First-principles data

1. ScHfNi₂ (#65): GGA-PBEsol density of states within about 0.4 eV of the Fermi energy 0.827 states/eV per atom, maximum zone-centre phonon frequency ω_max of the modelled cell 239.0 1/cm
2. cooperite (platinum(II) sulfide), +2% strain applied along the [100] axis: GGA-PBEsol lowest ω_opt(Γ) (< 0 if imaginary) 106.6 1/cm, orientation-averaged phonon thermal conductivity at room temperature 63.41 W/m·K, κ_L perpendicular to c at room temperature 64.27 W/m·K, lattice thermal conductivity parallel to c (300 K) 61.70 W/m·K, Tr(κ_L)/3 at room temperature with zero isotopic mass variance 65.99 W/m·K
3. Ca₂ZrTiO₆ (#12): GGA-PBEsol lowest ω_opt(Γ) (< 0 if imaginary) 59.25 1/cm, mean high-frequency relative permittivity 5.359, directionally averaged long-wavelength refractive index 2.315
4. Sr₈Pt₂PdAu (#2): GAM density of states within about 0.4 eV of the Fermi energy 0.634 states/eV per atom, mixing energy relative to Sr₄PtPd and Sr₄PtAu in the C2/m structure -2.076 meV atom⁻¹